- clean Si(001)-2×1, reaction SnCl4(g) → SnCl3* + Cl* (dissociative adsorption; the two halves go to the two atoms of one dimer) at whichever two nearby dimer atoms give the lowest path (bare Si and bare Si), 2.36 nm² cell: r2SCAN+rVV10 (remark: this method missed its lab check on barriers; no saddle was found) activation energy from the start of the reaction path 0.00 eV
- methylated a-SiO2 representing SiOCH, with surface densities of 2.8 nm⁻² for Si-CH3 and 1.4 nm⁻² for OH, reaction C3H9OSi* + H* → C3H10OSi at a full inhibitor layer of (dimethylamino)trimethylsilane (bound by SiMe3(NMe2) + H* → SiC3H9* + C2H7N; 0.7 per nm²), 1.45 nm² cell: rev-vdW-DF2//r2SCAN+rVV10 (remark: r2SCAN+rVV10 missed its lab check on layers' densities and losses; from a constrained structure, not a true saddle; one patch of a glass that a learned potential made; the products lie above the transition state; the saddle may be that of another motion; the slab may have a lower form) energy barrier to reaction 5.22 eV